InGaZnO<sub>4</sub> (amorphous, low density, 4.75 g/cm³), O atom (bonded to 1 Ga and 2 Zn at 1.80 to 1.89 Å), defect-free, quenched sample 8 by LAK on r²SCAN geometries (remark: such values missed their lab check; a learned potential made the glass) -> NQCC C_Q for ¹⁷O 3.35 MHz